{"formula": "TiVO4", "sg": "P21/m", "case": "-1.5% biaxial strain in the (100) plane", "xc": "MACE-MPA-0 (machine-learned potential)", "strain energy per atom [meV per atom]": 3.420, "⟨σ_∥⟩ (tension positive) [GPa]": -2.150}